At the r2SCAN level, half-Heusler DyPtBi shows a colour CIELAB (L*) of 76, a colour CIELAB (a*) of 0.00, a colour CIELAB (b*) of -3 and a colour CIELAB (C*) of 3. According to r2SCAN, Pd6Ag2Ge (P-62m, No. 189) has a colour CIELAB (L*) of 81, a colour CIELAB (a*) of 2, a colour CIELAB (b*) of 2 and a colour CIELAB (C*) of 3. According to r2SCAN, HfVCAs (P-3m1, No. 164) has a colour CIELAB (L*) of 76, a colour CIELAB (a*) of 1, a colour CIELAB (b*) of 7 and a colour CIELAB (C*) of 7. According to r2SCAN+rVV10, TiNbSe4 (P2/m, No. 10) has a colour CIELAB (L*) of 63, a colour CIELAB (a*) of 12, a colour CIELAB (b*) of 9 and a colour CIELAB (C*) of 15. According to r2SCAN+rVV10, Ba3Ta2S7 (Cmmm, No. 65) has a colour CIELAB (L*) of 56, a colour CIELAB (a*) of 1, a colour CIELAB (b*) of -9 and a colour CIELAB (C*) of 10. According to r2SCAN, YCu8Ga4 (I4/mmm, No. 139) has a colour CIELAB (L*) of 82, a colour CIELAB (a*) of 0.00, a colour CIELAB (b*) of 8 and a colour CIELAB (C*) of 8. At the r2SCAN level, Ba3LaO4 (C2/m, No. 12) shows a colour CIELAB (L*) of 17, a colour CIELAB (a*) of 0.00, a colour CIELAB (b*) of -18 and a colour CIELAB (C*) of 18. According to r2SCAN, La3Mo2N6 (I4/mmm, No. 139) has a colour CIELAB (L*) of 55, a colour CIELAB (a*) of 0.00, a colour CIELAB (b*) of -17 and a colour CIELAB (C*) of 17. According to r2SCAN, La3Au2Sn2 (C2/m) has a colour CIELAB (L*) of 73, a colour CIELAB (a*) of 1, a colour CIELAB (b*) of 4 and a colour CIELAB (C*) of 4. According to r2SCAN, Mn3Ni (Fm-3m) has a colour CIELAB (L*) of 73, a colour CIELAB (a*) of -2, a colour CIELAB (b*) of -4 and a colour CIELAB (C*) of 4. According to r2SCAN, Au4In (Imma) has a colour CIELAB (L*) of 87, a colour CIELAB (a*) of 1, a colour CIELAB (b*) of 3 and a colour CIELAB (C*) of 4. At the r2SCAN level, SrAg2 (P6/mmm, No. 191) shows a colour CIELAB (L*) of 85, a colour CIELAB (a*) of -3, a colour CIELAB (b*) of 3 and a colour CIELAB (C*) of 4. According to r2SCAN, ScCu3 (Pmmn, No. 59) has a colour CIELAB (L*) of 76, a colour CIELAB (a*) of 5, a colour CIELAB (b*) of 2 and a colour CIELAB (C*) of 5. At the r2SCAN level, Ba2Ag5In5 (Amm2, No. 38) shows a colour CIELAB (L*) of 81, a colour CIELAB (a*) of 2, a colour CIELAB (b*) of -1 and a colour CIELAB (C*) of 2. According to r2SCAN, ZrPtIn2 (Cmcm, No. 63) has a colour CIELAB (L*) of 80, a colour CIELAB (a*) of -3, a colour CIELAB (b*) of 6 and a colour CIELAB (C*) of 6. According to r2SCAN, CsCl-type TmZn has a colour CIELAB (L*) of 77, a colour CIELAB (a*) of -2, a colour CIELAB (b*) of 2 and a colour CIELAB (C*) of 2.